Calculated properties

[PBE0-D3(BJ)/SMD//B3LYP-D4 with no outer waters] aqueous conversion of [Al(C5H7O2)(OH)(H2O)3]⁺ (octahedral, singlet, ligand bound by 2 carbonyl O) to [Al(C5H7O2)(OH)(H2O)2]⁺ (trigonal bipyramidal, singlet, ligand bound by 2 carbonyl O), balanced by liquid water; ligand, in any protonation state: acetylacetonate (remark: not checked against measurements): standard Gibbs energy change (ΔG°, 25 °C) = 6.7 kJ/mol